Simulation summary

diffusion of Ti within the plane of the Σ3 (111)/[1-10] symmetric tilt GB of FCC Ir; RPBE (remark: the same calculation in r2SCAN missed its lab check); energy of substitutional Ti relative to the lowest-energy Ti configuration there 0.00 eV; excess energy of the Ti_Ir–V_Ir defect complex over the most favorable Ti state there 1.13 eV
Ti diffusion along the Σ13 (31-40)[0001] symmetric tilt grain boundary in hcp Ru; r2SCAN meta-GGA (remark: this method missed its lab check); energy of substitutional Ti relative to the lowest-energy Ti configuration there 0.00 eV; excess energy of the Ti_Ru–V_Ru defect complex over the most favorable Ti state there 1.51 eV; excess energy of interstitial or interstitialcy Ti over the most favorable Ti state there 2.05 eV